According to PBE, trigonal Te (space group P3121) (biaxial ε_∥ = -1%, (0001) plane) (remark: doubtful: the gap is so narrow that the bands may be crossed or inverted) has a calculated minimum direct energy gap of 0.117 eV. As measured, unstrained Te (P3121) has a band gap of 0.33 eV (298 K). According to LDA, Co3Al (space group P-3m1) has a magnetic moment per atom of 0.00 μB/atom. According to PBEsol, beta-Na3SbS4 (uniaxial [111] strain of +1%) (remark: without LO-TO splitting) has a maximum zone-center phonon frequency (no LO-TO splitting) of 371 cm⁻¹. According to PBEsol, Fe4O3F5 (space group Cmcm) (remark: not the ground state) has a unit cell dimension a of 7.140 angstrom, a b-axis length of 6.436 angstrom, a lattice parameter c of 11.42 angstrom, a mass per unit volume of 4.636 g cm⁻³ and an average nearest-neighbor distance of 1.939 angstrom. At the LDA level, Al4PAs3 (space group R3m) (biaxial ε_∥ = -3%, (0001) plane) shows an atomic volume of 20.8 Å3/atom. At the GW (G0W0 from PBE) level, 6H-SiC (space group P63mc) (started as P63mc) shows a calculated E_g of 2.91 eV. In the lab, it shows a band gap of 3.0 eV (6H, 298 K). According to PBEsol, Sc2In2GaN5 (space group Cm) has an atomic volume of 11.4 Å3/atom. At the SevenNet-0 (machine-learned potential) level, Cd4Hg4S7Se (space group Pm) shows an atomic volume of 27.1 Å3/atom. According to BLYP, an atomically thin sheet of TiZrSe2Te2 has an average DOS within approximately ±0.2 eV of the Fermi level of 0.225 states/eV per atom. At the PBE+D4 level, hexagonal CdTe (space group P63mc) shows an electron band mass of 0.06 m₀. In experiments on CdTe (phase not stated), the electron mass is 0.096 m_e (zone-centre band edge, estimated for 0 K). According to PBEsol, MoAl12 (space group Im-3) (uniaxial [111] strain of -2%) has an average DOS within approximately ±0.4 eV of the Fermi level of 0.317 states/eV per atom, a strain energy E_s of 2.705 meV per atom and a uniaxial tensile stress (negative in compression) of -2.600 GPa. At the MACE-MPA-0 (machine-learned potential) level, GeSi3 (space group P-4m2) (biaxial ε_∥ = +3%, (100) plane) shows a strain energy E_s of 19.07 meV per atom and an average of the two in-plane principal stresses (tension taken as positive) of 4.639 GPa. According to SevenNet-l3i5 (machine-learned potential), Hf3ZrO8 (space group C2/c) has a maximum zone-centre phonon frequency ω_max of the modelled cell of 699.0 cm⁻¹ and a total energy with respect to the P-4m2-ordered phase of -1.265 meV per atom. At the GFN1-xTB (tight binding) level, W3MoSe8 (space group P63/mmc) shows an atomic volume of 19.0 Å3/atom. According to SevenNet-l3i5+D3(BJ) (machine-learned potential), HfSnS4 (space group P2/m) (biaxial ε_∥ = +1.5%, (100) plane) (remark: without LO-TO splitting) has a maximum zone-center phonon frequency (no LO-TO splitting) of 319 cm⁻¹. According to PBEsol, GeSi4C5 (space group P3m1) (biaxial ε_∥ = +0.5%, (0001) plane) has an atomic volume of 10.7 Å3/atom.